Simulation summary

Crystal	Space group	Theory	Formation energy [eV/atom]
PtCo2S3	P-3m1, #164	r²SCAN+rVV10	-0.39